At the r²SCAN+U level, O8 P2 Rb2 V1 (P2_12_12_1) shows an average Bader charge of Rb of 0.90 e, an average Bader charge of V of 2.15 e, an average Bader charge of P of 3.86 e and an average Bader charge of O of -1.46 e. At the r²SCAN level, Cu2 Pt1 Sn4 (R-3m) shows an average Bader charge of Pt of -1.14 e, an average Bader charge of Cu of -0.20 e and an average Bader charge of Sn of 0.38 e. According to r²SCAN, ZnMnInS4 (Imma) has an average Bader charge of Zn of 0.98 e, an average Bader charge of Mn of 1.37 e, an average Bader charge of In of 1.47 e and an average Bader charge of S of -0.95 e. According to r²SCAN, Ga2 V2 Zr1 (I4/mmm) has an average Bader charge of Zr of 1.47 e, an average Bader charge of V of 0.50 e and an average Bader charge of Ga of -1.23 e. At the r²SCAN level, Mg3Pd3Au2 (Pmmm) shows an average Bader charge of Mg of 1.60 e, an average Bader charge of Pd of -0.79 e and an average Bader charge of Au of -1.21 e. At the r²SCAN level, Ag3 Cu1 Pd4 (I4/mmm) shows an average Bader charge of Pd of -0.16 e, an average Bader charge of Cu of 0.28 e and an average Bader charge of Ag of 0.12 e. According to r²SCAN+rVV10, C12H9MnO3S (P21/m) has an average Bader charge of Mn of 1.05 e, an average Bader charge of H of 0.06 e, an average Bader charge of C of 0.14 e, an average Bader charge of O of -1.22 e and an average Bader charge of S of 0.31 e. According to r²SCAN, Co2 Fe1 (P2/m) has an average Bader charge of Fe of 0.16 e and an average Bader charge of Co of -0.08 e. At the r²SCAN level, Bi1 Hf1 Pd6 (P4/mmm) shows an average Bader charge of Hf of 1.87 e, an average Bader charge of Pd of -0.41 e and an average Bader charge of Bi of 0.58 e. According to r²SCAN+rVV10, BaMnZnP (P4/nmm) has an average Bader charge of Ba of 1.22 e, an average Bader charge of Mn of 0.77 e, an average Bader charge of Zn of -0.44 e and an average Bader charge of P of -1.55 e. According to r²SCAN, Ag1 F5 H4 (I4_1/a) has an average Bader charge of Ag of 0.85 e, an average Bader charge of H of 0.75 e and an average Bader charge of F of -0.77 e. According to r²SCAN, Si2 Zr1 (Cmmm) has an average Bader charge of Zr of 1.46 e and an average Bader charge of Si of -0.73 e. According to r²SCAN, NaLi3Ru2O6 (C2/m) has an average Bader charge of Na of 0.86 e, an average Bader charge of Li of 0.91 e, an average Bader charge of Ru of 1.77 e and an average Bader charge of O of -1.19 e. At the r²SCAN level, Ga1 Pd2 Y1 (P6_3/mmc) shows an average Bader charge of Y of 1.77 e, an average Bader charge of Pd of -0.99 e and an average Bader charge of Ga of 0.21 e. At the r²SCAN level, C1 Ti1 V3 (Pnma) shows an average Bader charge of Ti of 1.14 e, an average Bader charge of V of 0.26 e and an average Bader charge of C of -1.94 e. At the r²SCAN level, Mo4 Rh1 Zr9 (P6_3/mmc) shows an average Bader charge of Zr of 0.85 e, an average Bader charge of Mo of -1.30 e and an average Bader charge of Rh of -2.42 e. According to r²SCAN, Pd2 Sb1 Sn1 (Pmma) has an average Bader charge of Pd of -0.52 e, an average Bader charge of Sn of 0.64 e and an average Bader charge of Sb of 0.39 e. At the r²SCAN level, HfTi2Al2 (P4/mbm) shows an average Bader charge of Hf of 0.57 e, an average Bader charge of Ti of 0.86 e and an average Bader charge of Al of -1.14 e. According to r²SCAN, Ru3 Ti4 Zn1 (Pmmm) has an average Bader charge of Ti of 1.39 e, an average Bader charge of Ru of -1.58 e and an average Bader charge of Zn of -0.82 e. At the r²SCAN level, B6 Ho4 O15 (C2/c) shows an average Bader charge of Ho of 2.26 e, an average Bader charge of B of 2.43 e and an average Bader charge of O of -1.58 e. According to r²SCAN+rVV10, As3 Ge2 Si1 (C2/m) has an average Bader charge of Ge of 0.27 e, an average Bader charge of Si of 0.88 e and an average Bader charge of As of -0.47 e. At the r²SCAN level, Ti4Pd5Ag (P4/mmm) shows an average Bader charge of Ti of 1.30 e, an average Bader charge of Pd of -1.05 e and an average Bader charge of Ag of 0.05 e. According to r²SCAN, Au3 Zn1 Zr1 (C2/m) has an average Bader charge of Zr of 1.81 e, an average Bader charge of Au of -0.77 e and an average Bader charge of Zn of 0.49 e. At the r²SCAN level, Hf2 Ru1 V3 (P6_3/mmc) shows an average Bader charge of Hf of 1.18 e, an average Bader charge of V of -0.04 e and an average Bader charge of Ru of -2.25 e. At the r²SCAN level, Ca2Ir3Sn (R-3m) shows an average Bader charge of Ca of 1.37 e, an average Bader charge of Ir of -1.04 e and an average Bader charge of Sn of 0.39 e. According to r²SCAN, Zr3Pd2ZnAl3 (P-62m) has an average Bader charge of Zr of 1.48 e, an average Bader charge of Pd of -2.13 e, an average Bader charge of Zn of -1.73 e and an average Bader charge of Al of 0.52 e. At the r²SCAN level, ordered MgSe0.75S0.25 (Pm-3m) shows an average Bader charge of Mg of 1.70 e, an average Bader charge of Se of -1.69 e and an average Bader charge of S of -1.71 e. At the r²SCAN level, Ge4 La3 Pd4 (Immm) shows an average Bader charge of La of 1.60 e, an average Bader charge of Pd of -0.78 e and an average Bader charge of Ge of -0.43 e. According to r²SCAN+rVV10, Ba2 Ca1 Po3 (P-3m1) has an average Bader charge of Ba of 1.37 e, an average Bader charge of Ca of 1.47 e and an average Bader charge of Po of -1.40 e. According to r²SCAN, Pd1 Pt3 Y4 (Pm) has an average Bader charge of Y of 1.72 e, an average Bader charge of Pd of -1.43 e and an average Bader charge of Pt of -1.81 e. According to r²SCAN, Al1 Mn8 Nb2 Ta1 (P3m1) has an average Bader charge of Ta of 0.60 e, an average Bader charge of Nb of 0.66 e, an average Bader charge of Mn of -0.33 e and an average Bader charge of Al of 0.69 e. According to r²SCAN, Ca1 In3 La12 (P4/mmm) has an average Bader charge of Ca of 0.96 e, an average Bader charge of La of 0.35 e and an average Bader charge of In of -1.71 e.